{"formula": "amorphous Al2O3 surface bearing 7.2 OH groups per nm²", "case": "reaction C2H5S* + H* → EtSH at a full inhibitor layer of ethanethiol (bound by EtSH + OH* → C2H5S* + H2O; 4.5 per nm²), lateral cell area: 1.11 nm²", "xc": "transition-state theory on optB88-vdW//r²SCAN+rVV10", "remark": "r2SCAN+rVV10 missed its lab check on layers' densities and losses; an unconfirmed saddle; one patch of a glass that a learned potential made; the slab has a lower form; with estimated vibrations", "Arrhenius activation energy of the forward reaction (250 °C) [eV]": 0.88, "log10 of the rate constant of the forward reaction in s⁻¹ (250 °C)": 5.0, "log10 of the reverse rate constant in s⁻¹ (250 °C)": 12.3}
{"formula": "the gas-phase dissociation GaH(OMe)2 → GaH(OMe) + OCH3", "xc": "ωB97M-V//ωB97X-D3(BJ)", "remark": "not checked against measurements", "bond dissociation energy at 0 K [eV]": 3.80}
{"formula": "antipolar orthorhombic (Pbca) Hf0.5Zr0.5O2 with Ca on 3.12% of the cation sites and compensating vacancies on 1.56% of the O sites", "case": "clamped to the polar phase's (001) plane at +3% biaxial strain, in its own lowest orientation, one quasi-random Zr16Hf15CaO63 cell", "xc": "HSE06 on r²SCAN+rVV10 geometries", "remark": "not checked against measurements", "energy relative to the polar Pca21 film [meV per formula unit]": -20.6}
{"formula": "Ba-doped polar orthorhombic HfO2 (Pca2₁) with Ba on 6.25% of cation sites and charge-compensating vacancies on 3.12% of O sites", "case": "σ = 0, Hf30Ba2O62 SQS (one configuration), monodomain, direction 1 = longest axis, direction 3 = +P defined from the fluorite structure", "xc": "HSE06", "remark": "not checked against measurements", "elastic constant C44 [GPa]": 90, "elastic constant C55 [GPa]": 72, "elastic constant C66 [GPa]": 102}
{"formula": "gaseous MoOCl(OH)⁻", "case": "anion of: chloro(hydroxo)oxomolybdenum", "xc": "ωB97M-V//ωB97X-D3(BJ)", "ground-state spin multiplicity": 2}
{"formula": "β-silicon nitride", "sg": "P63/m", "case": "C_N center, charge -1, on the N site with 3 Si at 1.73 to 1.74 Å, atom: C with 3 Si at 1.73 to 1.74 Å, part of the defect", "xc": "r²SCAN ΔSCF", "remark": "such values missed their lab check", "core-level C 1s binding-energy shift (relative to C on Si's site at charge 0) [eV]": -9.00, "initial-state part of the C 1s shift (relative to C on Si's site at charge 0) [eV]": -8.77, "final-state (screening) part of the C 1s shift (relative to C on Si's site at charge 0) [eV]": -0.23}
{"formula": "Cu(111) (clean surface)", "case": "bis(cyclopentadienyl)cobalt adsorbed on a full inhibitor layer of butanethiol (bound by BuSH → C4H9S* + ½ H2; 6.1 per nm²), 1.48 nm² slab cell, gas phase at 10 Pa", "xc": "transition-state theory on rev-vdW-DF2//r²SCAN+rVV10", "remark": "not checked against measurements; with estimated vibrations", "log10 of the equilibrium fractional coverage by the intact molecule, ignoring reactions (250 °C)": -10.2}
{"formula": "amorphous In-Ga-Zn-O (In:Ga:Zn = 2:1:1)", "case": "O atom (bonded to 1 In, 1 Ga and 1 Zn; 2.45 Å from the defect) at an O vacancy holding two H (charge 0; as two H on metals; the missing O was bonded to 1 In, 1 Ga and 2 Zn; nearest metals In at 1.9 Å, Ga at 2.0 Å, Zn at 2.1 Å, Zn at 2.2 Å and Zn at 3.6 Å)", "xc": "r2SCAN", "remark": "not checked against measurements; a learned potential made the glass; with the core hole its sign may differ", "initial-state O 1s binding-energy shift (relative to its element's mean in the defect-free film) [eV]": -0.05, "initial-state O 1s binding-energy shift (relative to the same atom without the defect) [eV]": 0.07}
{"formula": "Mo(110)-(2×1) with 0.5 ML of O in threefold hollow sites", "case": "C atom (in CH3In; bonded to 3 H and In) of reacted InMe3 (split into CH3In (on Mo) and 2 × CH3 (on Mo)), surface coverage 0.89 nm⁻²", "xc": "r²SCAN+rVV10", "remark": "other products may be lower", "bond length C-H [Å]": 1.09, "bond length C-In [Å]": 2.14, "height above the adsorbate-free surface's top heavy atom [Å]": 3.3}
{"formula": "rutile cell of 8 TiO2 formula units with 1 Ti replaced with In and 1 H inserted interstitially", "case": "minimum-energy configuration among those examined, no residual stress, sp. gr. P1, rutile parent-cell axes (a ≤ b)", "xc": "r²SCAN+rVV10", "remark": "this method missed its lab check; undoped rutile TiO2 comes out much too soft", "soft-mode frequency along a [cm-1]": 75, "soft-mode frequency along b [cm-1]": 75, "soft-mode frequency along c [cm-1]": 115, "soft-mode share of the ionic permittivity along a": 0.20, "soft-mode share of the ionic permittivity along b": 0.12, "soft-mode share of the ionic permittivity along c": 0.16}
{"formula": "ionizing electron–BCl(OH2) collision producing BCl + H2O⁺ + 2e in the gas phase", "xc": "PBE0-D3(BJ)//ωB97X-D3(BJ)", "remark": "not checked against measurements", "thermochemical threshold energy at 0 K [eV]": 12.54}
{"formula": "the reaction RuCp2* → Ru(cyclo[CCHCHCHCH])(Cp)* + H* on Ru(0001) precovered with 10.1 O per nm²", "case": "1.59 nm² cell", "xc": "rev-vdW-DF2", "remark": "this method missed its lab check on clean surfaces' barriers; the barrier may be too low, as DFT didn't follow the whole path; any barrier to entering the layer is left out", "energy of the transition state relative to the gas-phase reactant [eV]": -0.72}
{"formula": "amorphous InGaZnO4 of low density (5.53 g/cm³)", "case": "H atom (of a hydroxyl; nearest O at 0.984 and 1.82 Å; its O has Ga at 1.87 Å (which has 3 O), In at 2.18 Å (5 O)) at an O vacancy holding two H (charge +2; as one H on metal and a hydroxyl; the missing O was bonded to 3 In and 1 Ga; nearest metals Ga at 1.9 Å, In at 2.3 Å, In at 2.4 Å, In at 2.6 Å and In at 3.5 Å)", "xc": "r2SCAN", "remark": "such values missed their lab check, which had only other elements; a learned potential made the glass; includes a lasting rearrangement of the glass", "quadrupole coupling C_Q of ²H [MHz]": 0.237, "field-gradient asymmetry η": 0.10}
{"formula": "GaSe monolayer, free-standing, with one top-side Se point vacancy and one Pt atom", "xc": "r²SCAN+rVV10", "remark": "this method missed its lab check", "binding energy (at its deepest site, against the free atom, positive if bound) [eV]": 7.48, "energy relative to bulk Pt (at its deepest site) [eV]": -1.37}
{"formula": "Si dangling bond back-bonded to three N atoms near the interface of Si3N4 on the polar faces of GaN", "case": "5.1 Å into the amorphous Si3N4 from interface 2, the N face, (000-1), of GaN against Si3N4, total charge 0, reaction: among the atoms of Si-H + NH3, a step that breaks Si-H, Si-H and N-H and forms Si-H, Si-H and H-N", "xc": "RPBE", "remark": "one path at one site in one model; not checked against measurements", "reaction energy (final less initial state) [eV]": 0.00}
{"formula": "cleavage of free InBrI⁺ into InI and Br with the charge retained on the Br fragment", "xc": "ωB97M-V//ωB97X-D3(BJ)", "remark": "not checked against measurements", "dissociation energy at 0 K [eV]": 5.62}